First-principles data

Q: What does r2SCAN meta-GGA give for cubic V3Mn4Co [Im-3m]?
A: The atomic volume is 12.9 Å³ per atom.